When an O atom (bonded to 1 In, 1 Ga and 1 Zn; 2.85 Å from the defect) at an O vacancy holding one H (charge -1; as H on metal; the missing O was bonded to 2 In and 2 Zn; nearest metals Zn at 1.9 Å, In at 2.0 Å, In at 2.5 Å, Zn at 2.8 Å and In at 3.5 Å) in melt-quenched amorphous InGaZnO4 (quench rate 270 K/ps) is calculated with LAK on r²SCAN geometries (remark: such values missed their lab check; a learned potential made the glass; metals trap two of the electrons, and in HSE06 such forms are almost never as stable as charge +1; includes a lasting rearrangement of the glass), the nuclear quadrupole coupling constant C_Q of ¹⁷O is 5.29 MHz.